Calculated properties

## the gas-phase ligand exchange GaF3 + BBr3 → GaBrF2 + BBr2F
CCSD(T)//ωB97X-D3(BJ) results
remark: not checked against measurements
Δ$_r$H(298 K): -110.6 kJ/mol

## the gas-phase protolysis Al(CH3)2Cl + CH3CH2OH → Al(CH3CH2O)(CH3)2 + HCl
PBE0-D3(BJ)//ωB97X-D3(BJ) results
Δ$_r$H(298 K): 32.7 kJ/mol

## the gas-phase protolysis Al(CH3)3 + CH3C(O)OH → Al(CH3C(O)O)(CH3)2 + CH4
PW6B95-D3(BJ)//ωB97X-D3(BJ) results
Δ$_r$H(298 K): -225.6 kJ/mol

## gas-phase conversion of NbF$_3$I$_2$ to NbF$_2$I$_3$ via protonolysis by HI with release of HF
CCSD(T)//ωB97X-D3(BJ) results
remark: the same calculation in ωB97M-V missed its lab check on transition metals' reaction enthalpies
Δ$_r$H(298 K): 16.0 kJ/mol